Simulation summary

crystal & space group & case & functional & remark & result & experiment \\
\hline
Cu2 Ga1 In1 O4 & P-3m1, No. 164 & on the lattice of Cu2InAlO4 & revPBE & - & computed band-gap energy 0.41 eV & - \\
As1 Li2 O6 Ta1 & R-3, No. 148 & - & PBEsol & - & frequency of the lowest Γ-point optical mode (negative values denote imaginary frequencies) 85.48 1/cm & - \\
Cd3HgO4 & Pm-3m & - & MACE-MPA-0 (machine-learned potential) & - & volume 14.0 Å3/atom & - \\
molybdenum(IV) selenide & - & sheet, on the lattice of MoS2 & r2SCAN & - & EA 3.79 eV & - \\
O9 Pb3 Ti2 Zr1 & Cmmm, No. 65 & at 7.5 GPa & LDA & - & computed band-gap energy 1.94 eV & - \\
ZB gallium monoarsenide & - & - & PBE & - & cell length a 5.748 Å; D_calc 5.059 g cm⁻³; nearest-neighbor distance averaged over all atoms 2.489 Å; d_min(Ga–any atom) 2.489 Å & a = 5.653 Å (zincblende, table headed low temperature), density = 5.31 g/cm³ (cubic, 298 K) \\
Mg2OsH6 & Fm-3m & +2% biaxial strain in the (111) plane, other dimensions held & PBEsol & - & E(ε) − E(0) 3.589 meV/atom; average in-plane stress (σxx + σyy)/2 (tensile > 0) 3.741 GPa & - \\
cadmium dichloride & R-3m, No. 166 & -0.75% biaxial strain in the (0001) plane & PET-OMat-S+D3(BJ) (machine-learned potential) & - & frequency of the lowest Γ-point optical mode (negative values denote imaginary frequencies) 124.1 1/cm & - \\
SiO2 & Fd-3m & - & rev-vdW-DF2 & doubtful & hole eff. mass (directional harmonic avg.) 1.536 m_e & - \\
PtNiAl3 & P3m1 & - & PBE & - & density of electronic states g(E) within roughly 0.2 eV on either side of the Fermi level 0.217 states/eV per atom; VRH shear modulus G 78.05 GPa; Young's modulus (Voigt–Reuss–Hill average) 197.6 GPa; C11 229.4 GPa; C12 90.60 GPa; C13 85.82 GPa & - \\
Cd5Mg3Te8 & Cm & - & PBE & - & hole eff. mass (directional harmonic avg.) 0.262 m_e & - \\
lithium hexafluoroaurate & R-3, No. 148 & +1.6% biaxial strain in the (0001) plane, other dimensions held & HSE06@PBE & - & computed Eg (direct) 4.381 eV & - \\
Sc3BiO6 & R32 & R3 order with 38% unlike pairs & PBE & doubtful: it includes the strain energy of another functional's geometry & formation energy from the elements -2.88 eV per atom & - \\
Ba1 O2 Ru1 S1 & P4/mmm, No. 123 & - & r2SCAN & doubtful & largest atomic spin magnetic moment 1.734 Bohr magnetons & - \\
S3 Se1 W2 & Imm2, No. 44 & - & rev-vdW-DF2 & doubtful & conduction-band effective mass 0.51 m_e & - \\
tantalum(V) oxide & Pmm2, No. 25 & - & PBEsol & - & conduction-band effective mass 0.56 m_e & - \\
O6 Pb2 Si1 Ti1 & Fm-3m, No. 225 & - & PBE & - & volume 11.5 Å3/atom & - \\
In2 S1 Se1 & R3m, No. 160 & at 6 GPa & PET-OMAD-S+D3(BJ) (machine-learned potential) & - & volume 23.2 Å3/atom & - \\
Cr3SnO8 & C2/m & - & RPBE & - & net magnetization 0.50 Bohr magnetons per atom & - \\
N6 Nb2 Ti3 V1 & Amm2, No. 38 & - & PBE & - & density of electronic states g(E) within roughly 0.4 eV on either side of the Fermi level 0.472 states/eV per atom & - \\
Al1 B1 Ga2 N4 & P3m1, No. 156 & - & GW (G0W0 from PBE) & - & computed band-gap energy 3.67 eV & - \\
V2MnSi & Fm-3m & - & PBEsol & - & volume 12.0 Å3/atom & - \\
C1 Pd4 & Pm-3m, No. 221 & - & PBE & - & formation energy from the elements 0.23 eV per atom & - \\
Mo3 S5 Se3 W1 & Pm, No. 6 & +2.25% shear strain between [010] and [001] & PET-OMat-S+D3(BJ) (machine-learned potential) & - & frequency of the lowest Γ-point optical mode (negative values denote imaginary frequencies) 25.18 1/cm & - \\
Ge2 Se1 Te1 & - & sheet, +1% biaxial strain in its plane & rev-vdW-DF2 & - & EA 3.89 eV & - \\
MoNbN2 & P-6m2 & +1.12% shear strain between [0001] and [11-20] & PBEsol & - & density of electronic states g(E) within roughly 0.2 eV on either side of the Fermi level 0.440 states/eV per atom; avg. Fermi velocity vF 4.038 10⁵ m/s; E(ε) − E(0) 0.415 meV/atom; τ_shear 1.274 GPa & - \\
C3 Hf1 Ta2 & P-3m1, No. 164 & - & PBE & - & volume 11.6 Å3/atom & - \\
Mn2Fe2CoNi3 & P4mm & at 10 GPa & PBEsol & doubtful & net magnetization 0.90 Bohr magnetons per atom & - \\
Al4 Mg1 O8 Zn1 & F-43m, No. 216 & -1% biaxial strain in the (111) plane & SevenNet-l3i5 (machine-learned potential) & - & E(ε) − E(0) 2.536 meV/atom; average in-plane stress (σxx + σyy)/2 (tensile > 0) -4.226 GPa & - \\
Bi1 Mn3 Ni3 P2 & P-6, No. 174 & - & r2SCAN & doubtful: it includes the strain energy of another functional's geometry & formation energy from the elements -0.31 eV per atom & - \\
Mo1 S1 Se1 & P-6m2, No. 187 & +5.4% shear strain between [1-100] and [11-20] & PBE+D3(BJ) & - & E(ε) − E(0) 13.52 meV/atom; τ_shear 4.328 GPa & - \\
Hf1 Ni1 Si4 Ti2 & Pm, No. 6 & - & PBE & - & average of the 14 shortest interatomic distances from the Hf site 2.992 Å & - \\